{"formula": "orthorhombic PtSi(100)/monoclinic NdS2(100)", "xc": "r²SCAN+rVV10", "minimum interfacial distance [Å]": 2.20, "interface dipole Δ [eV]": 0.16}